Compound; Case; Method; Remark; Effective correlation energy U [eV]
N_O in amorphous In-Ga-Zn-O (In:Ga:Zn = 2:3:1); 3-fold O site, pre-defect distances 1.84/1.87 Å to Ga and 2.07 Å to In; r2SCAN; "a learned potential made the glass; not checked against measurements, and a related check on crystals missed; a single hole may be bound too weakly; one site in one model"; 0.87
an interstitial O2 molecule in amorphous In-Ga-Zn oxide (In:Ga:Zn = 1:1:2); at a site beside a void where it rests at charge 0 as a triplet O2 molecule, with O bonded to no metal, and O bonded to no metal; HSE06; "a learned potential made the glass; not checked against measurements, and a related check on crystals missed; one site in one model; includes a lasting rearrangement of the glass"; -0.39
N_O in amorphous In-Ga-Zn-O (In:Ga:Zn = 10:1:1); threefold O site in the pristine host, with Ga at 1.84 Å and In at 2.04 and 2.14 Å; r2SCAN; "a learned potential made the glass; not checked against measurements, and a related check on crystals missed; a single hole may be bound too weakly; one site in one model"; 0.13
N on O's site in amorphous In-Zn oxide (In:Zn = 1:1); at an O site originally bonded to Zn at 1.96 Å, In at 2.02 Å, In at 2.14 Å; r2SCAN; "a learned potential made the glass; not checked against measurements, and a related check on crystals missed; a single hole may be bound too weakly; one site in one model"; 0.58